At the PET-OMat-S+D3(BJ) (machine-learned potential) level, B1 BaS (under biaxial strain of +0.75% in the (111) plane) shows a strain energy Es of 0.775 meV per atom and an average in-plane normal stress (+ tensile, − compressive) of 0.497 GPa.
At the PET-MAD-S 1.6 (machine-learned potential) level, B1 ZrN (under +2.25% shear between [110] and [001]) shows a strain energy Es of 1.872 meV per atom and a shear stress of 2.208 GPa.
According to GGA-PBEsol, delafossite AgInO₂ [R3̄m] (under biaxial strain of +2.4% in the (0001) plane) has a strain energy Es of 9.204 meV per atom and an average in-plane normal stress (+ tensile, − compressive) of 4.247 GPa.
At the LCBOP (force field) level, cubic diamond (C) (under biaxial strain of -1.6% in the (001) plane) shows a strain energy Es of 10.69 meV per atom and an average in-plane normal stress (+ tensile, − compressive) of -19.14 GPa.